Simulation summary

Q: What does HSE06 give for substitutional magnesium (Mg(Si)) in Si-I (charge -1, spin 1/2, about C3v symmetry, nucleus: Si with 4 Si at 2.35 to 2.36 Å, 5.77 Å from the atom with the most spin, mean of 3 alike) (remark: the isotropic part lacks core polarization)?
A: The principal ²⁹Si hyperfine value (smallest in size) is -6.58 MHz, the principal ²⁹Si hyperfine value (middle in size) is -6.98 MHz and the principal ²⁹Si hyperfine value (largest in size) is -13.1 MHz.

Q: What does HSE06 give for a chlorine dopant on a carbon site (Cl(C)) in 4H-SiC (4H polytype, charge +2, spin 1/2, on the hexagonal site of C, about Cs symmetry, nucleus: Si with 4 C at 1.89 to 1.91 Å and 1 Si at 2.63 Å, 2.63 Å from the atom with the most spin) (remark: rough, as it's sensitive to the k-mesh; the isotropic part lacks core polarization)?
A: The principal ²⁹Si hyperfine value (smallest in size) is -0.22 MHz, the principal ²⁹Si hyperfine value (middle in size) is -0.25 MHz and the principal ²⁹Si hyperfine value (largest in size) is -3.98 MHz.

Task: estimate the HSE06 result for Si on N's site next to interstitial H in beta-Si3N4 (P63/m) (charge +1, spin 1/2, on the N site with 3 Si at a mean 1.74 Å, about Cs symmetry, nucleus: Si with 3 N at 1.72 to 1.75 Å and 1 Si at 2.19 Å, 2.19 Å from the atom with the most spin, mean of 2 alike) (remark: this charge is never the stable one; the isotropic part lacks core polarization).
Answer: principal ²⁹Si hyperfine value (smallest in size) -19.5 MHz, principal ²⁹Si hyperfine value (middle in size) -20.1 MHz and principal ²⁹Si hyperfine value (largest in size) -32.9 MHz